DFT results

r2SCAN+rVV10 gives a free-standing (001) film of 6 cation layers cut from polar orthorhombic (Pca21) HfO2 (polar axis c, with 2 H2O taken up on each face per 26 Å² cell, faces named by its polarization as cut) (remark: not checked against measurements; the film left that phase as it relaxed, and what it became depends on the search) an excess stress per face along the cell's 5.01 Å edge (positive if tensile) of -9.78 N/m, an excess stress per face perpendicular to the cell's 5.01 Å edge (positive if tensile) of -5.90 N/m and a magnitude of the shear excess stress per face along the cell's 5.01 Å edge of 0.01 N/m.